First-principles data

Crystal & System & Theory & Result \\
\hline
gaseous SnMe3(OEt) & - & PBE0-D3(BJ) & permanent electric dipole moment 1.96 D; energy of the highest occupied molecular orbital -6.96 eV; theoretical HOMO–LUMO gap 6.52 eV; ZPVE 465.6 kJ/mol; standard molar entropy at 298 K 475 J/(mol K); harmonic wavenumber of the strongest infrared band 780 cm^-1 \\
isolated neutral P–Ar diatomic system & lowest state found, a positive value means Ar is the positive end of the dipole & scalar-relativistic r²SCAN & μ at 1 Å separation 3.14 D; μ at 1.1 Å separation 3.31 D; μ at 1.2 Å separation 3.49 D; μ at 1.3 Å separation 3.64 D; μ at 1.4 Å separation 3.73 D; μ at 1.5 Å separation 3.75 D \\
gaseous Ti(OC6H5)Cl3 & - & ωB97X-D3(BJ) & magnitude of the dipole moment 3.49 D \\
gaseous CrO2Me2 & - & PBE0-D3(BJ) & permanent electric dipole moment 3.08 D; energy of the highest occupied molecular orbital -8.99 eV; theoretical HOMO–LUMO gap 5.55 eV; ZPVE 205.1 kJ/mol; standard molar entropy at 298 K 345 J/(mol K); harmonic wavenumber of the strongest infrared band 1142 cm^-1 \\
gaseous SnMeF3 & - & PBE0-D3(BJ) & permanent electric dipole moment 4.67 D; energy of the highest occupied molecular orbital -10.20 eV; theoretical HOMO–LUMO gap 8.26 eV; ZPVE 110.7 kJ/mol; standard molar entropy at 298 K 358 J/(mol K); harmonic wavenumber of the strongest infrared band 647 cm^-1 \\
gaseous ZnCl(Me-amd) & Me-amd: N,N'-dimethylacetamidinato & PBE0-D3(BJ) & permanent electric dipole moment 5.52 D; energy of the highest occupied molecular orbital -6.21 eV; theoretical HOMO–LUMO gap 5.71 eV; ZPVE 347.0 kJ/mol; standard molar entropy at 298 K 442 J/(mol K); harmonic wavenumber of the strongest infrared band 1592 cm^-1 \\
an isolated pair of neutral Cr and Rh atoms & lowest electronic state found, positive if the Rh end is positive & scalar-relativistic r²SCAN & μ at 0.25 Å separation -0.29 D; μ at 0.3 Å separation 0.90 D; μ at 0.35 Å separation 0.61 D; μ at 0.4 Å separation 0.41 D; μ at 0.45 Å separation 0.50 D; μ at 0.5 Å separation 1.17 D \\
gaseous [YBr3]2 & - & PBE0-D3(BJ) & permanent electric dipole moment 0.06 D; energy of the highest occupied molecular orbital -8.57 eV; theoretical HOMO–LUMO gap 5.59 eV; ZPVE 13.2 kJ/mol; standard molar entropy at 298 K 561 J/(mol K); harmonic wavenumber of the strongest infrared band 251 cm^-1 \\
gaseous In(SiH2CH3)(CH3)2 & - & ωB97X-D3(BJ) & magnitude of the dipole moment 0.75 D \\
gaseous PCl2(NEt2) & - & PBE0-D3(BJ) & permanent electric dipole moment 3.61 D; energy of the highest occupied molecular orbital -7.32 eV; theoretical HOMO–LUMO gap 6.56 eV; ZPVE 377.2 kJ/mol; standard molar entropy at 298 K 436 J/(mol K); harmonic wavenumber of the strongest infrared band 1054 cm^-1 \\
isolated neutral P–Ni diatomic system & lowest state found, a positive value means Ni is the positive end of the dipole & scalar-relativistic r²SCAN & μ at 1.8 Å separation 2.06 D \\
gaseous Sb(iPr)Cl2 & name: dichloro(isopropyl)antimony & ωB97M-V without VV10//ωB97X-D3(BJ) & permanent electric dipole moment 3.21 D \\